DFT results

compound & system & theory & remark & Ru–C bond-stretching force constant (3 nearest C neighbours) [eV/Å²] & Ru–C stretching force constant for the 4th nearest C atom [eV/Å²] \\
\hline
4H-SiC & Ru at the Si position, 4H, Si(h) site, q = +1, S = 1/2 & HSE06 & rough, as its electronic state depends on the k-points; the force constants are rough & 12.1 & 12.1 \\